First-principles data

compound & space group & system & method & remark & result \\
\hline
A15 V$_3$Ge & - & neutral vacant Ge site (Va$_{\mathrm{Ge}}$), 32-atom cell, V-rich & DFT-HSE06 & doubtful: it includes the strain energy of another functional's geometry & energy of formation 3.66 eV \\
AgPtRu$_2$ & R3m & (11$\bar{2}$0) surface, 5.4 Å film & DFT-r2SCAN & - & surface energy 2.24 J/m² \\
BaSn2O3 & C2/c & - & DFT-HSE06 & - & calculated direct band gap 2.285 eV \\
Hf$_5$YN$_6$ & C2/m & - & DFT-r2SCAN & - & DOS within ~0.4 eV of E$_F$ 0.295 states/eV per atom \\
AlCu$_2$Pt & I$\bar{4}$m2 & (100) surface, 3.7 Å film & HISS & doubtful: it includes the strain energy of another functional's geometry & surface energy 1.61 J/m² \\
ReRb$_2$Br$_6$ & Fm$\bar{3}$m & neutral vacant Br site (Va$_{\mathrm{Br}}$), 36-atom cell & DFT-HSE06 & not the ground state; doubtful & calculated widest band gap in the vicinity of the Fermi level 1.555 eV; calculated occupied-unoccupied gap 1.555 eV; total spin magnetic moment of the cell 1 μ_B; maximum site-projected spin moment 3.359 μ_B \\
Mo2Rh2Pt5 & C2/m & (100) surface, 4.1 Å film & DFT-PBEsol & - & DOS within ~0.2 eV of E$_F$ 1.460 states/eV per atom \\
InCu$_2$ScO$_4$ & C2/m & Sr-for-Sc substitution (Sr$_{\mathrm{Sc}}$), 1 in 4 & HISS & - & calculated widest band gap in the vicinity of the Fermi level 1.806 eV; calculated occupied-unoccupied gap 0.998 eV; total spin magnetic moment of the cell 1 μ_B; maximum site-projected spin moment 0.465 μ_B \\
SnNbTi$_2$ & Ama2 & (110) surface, 4.3 Å film & PET-OMat-S (machine-learned potential) & - & surface energy 1.55 J/m² \\
Rh$_8$Cr & I4/mmm & - & rev-vdW-DF2 & - & DOS within ~0.2 eV of E$_F$ 1.032 states/eV per atom \\
Cd$_2$SPo & I$\bar{4}$2d & - & HISS+SOC & - & V/N 30.9 A^3/atom \\
AgNCO & R3m & neutral interstitial H atom (H$_{\mathrm{i}}$), 32-atom cell & DFT-HSE06 & doubtful & calculated widest band gap in the vicinity of the Fermi level 1.813 eV \\
Ru$_2$SbAsS$_2$ & P2$_1$ & - & PET-OMAD-S (machine-learned potential) & - & aggregate shear-wave velocity V$_S$ 3.532 km s⁻¹; θ$_D$ from elastic constants 452.2 K \\
Cu$_4$Pt$_3$ & R3m & - & PET-OMat-S (machine-learned potential) & - & isotropic shear modulus μ (Hill approximation) 69.17 GPa; VRH Young's modulus 184.2 GPa; elastic stiffness constant C$_{11}$ 319.6 GPa; elastic stiffness constant C$_{12}$ 128.1 GPa; elastic stiffness constant C$_{13}$ 120.0 GPa; elastic stiffness constant C$_{33}$ 270.4 GPa \\
Ag$_2$CsBr$_3$ & Cmcm & - & DFT-r2SCAN & - & calculated widest band gap in the vicinity of the Fermi level 2.608 eV; calculated occupied-unoccupied gap 2.608 eV \\
AgRu$_4$MoNb$_2$ & P4/mmm & Cu-for-Ag substitution (Cu$_{\mathrm{Ag}}$), 1 in 4 & DFT-PBEsol & - & substitution energy -0.65 eV \\